Task: estimate the r2SCAN result for ScTi<sub>2</sub>Pd<sub>9</sub> (P4/mmm).
Answer: bare Drude plasma energy 3.27 eV, smallest principal Drude plasma energy ħω_p 3.17 eV, energy of the lowest-lying plasmon 9.22 eV, solar absorptance at zero transmittance 40 %, luminous transmittance T<sub>lum</sub> for a 10 nm thin film 13 % and width of the energy range where the principal components of Re ε differ in sign 0.00 eV